Simulation summary

DFT-r2SCAN run on triclinic ordered In0.75Ga0.25SeTe (#1) finished: directional harmonic mean hole mass ⟨1/mh*⟩⁻¹ = 0.408 mₑ
DFT-r2SCAN run on monoclinic Sc3Cd2InO8 (scandium cadmium indium oxide) (#8), neutral vacant O site (site 8 of 8), 28-atom cell, μi = μi(pure element) finished: defect formation enthalpy ΔHf = 2.95 eV
DFT-PBEsol run on tetragonal RhCoNiAl intermetallic (#119) finished: density of electronic states g(E) within roughly 0.4 eV on either side of the Fermi level = 1.118 states/eV per atom, spin polarization ratio near the Fermi energy = -39.97 %, largest local magnetic moment (spin contribution) = 1.268 μ_B
DFT-PBEsol run on monoclinic BiSrO2Cl (#11) finished: K0 = 41 GPa
DFT-PBEsol run on Hf4CN (I41md), (100) surface, 3.8 Å film finished: density of electronic states g(E) within roughly 0.2 eV on either side of the Fermi level = 0.947 states/eV per atom
MS-PBEl run on RhSn2 intermetallic, (101) film, thickness t ≈ 11 Å finished: WF = 4.32 eV
DFT-HSE06 run on NbO2I, Br incorporated on the I sublattice in a sheet, 12.5% Br-doped (remark: doubtful) finished: EA = 4.48 eV
DFT-r2SCAN run on CrNi14Cu (P4/mmm), neutral N interstitial, 32-atom cell, from the pure elements finished: defect formation enthalpy ΔHf = 0.54 eV